First-principles data

| formula | symmetry | case | theory | remark | surface energy [J/m2] |
|---|---|---|---|---|---|
| orthorhombic potassium vanadium molybdenum oxide KVMoO$_6$(111) surface | Pnma, No. 62 | - | r2SCAN | perhaps lowered by a distortion | 0.36 |
| orthorhombic NaGe$_2$N$_3$(010) surface | Cmc2$_1$, No. 36 | - | r2SCAN | - | 1.53 |
| tetragonal cadmium indium tin arsenide CdIn$_2$SnAs$_4$(102) surface | I-42m, No. 121 | - | RPBE | - | 0.37 |
| monoclinic Au$_2$CdSn intermetallic | P2$_1$/m, No. 11 | (210) surface plane | r2SCAN | perhaps lowered by a distortion | 0.59 |
| Th3P4-type La$_3$Te$_4$(321) surface | - | - | r²SCAN+rVV10 | - | 0.70 |
| orthorhombic Pd$_2$PtBi intermetallic | Pmma, No. 51 | (011) surface plane | r2SCAN | - | 1.02 |
| Ti4O5 | I4/m | (001) surface | r2SCAN | - | 1.10 |
| CuCd3Zn12Se16 | I-43m | (321) surface | r2SCAN | perhaps lowered by a distortion | 0.54 |
| rhombohedral Li$_{12}$Ag$_6$In intermetallic | R-3, No. 148 | (32-51) surface plane | r2SCAN | - | 0.69 |
| orthorhombic PrOS(310) surface | Cmce, No. 64 | - | r2SCAN | - | 0.94 |
| brannerite-type MgV2O6 | C2/m | (001) surface | r²SCAN+rVV10 | - | 0.76 |
| rhombohedral LaAlO$_3$(01-18) surface | R-3c, No. 167 | - | r2SCAN | - | 1.59 |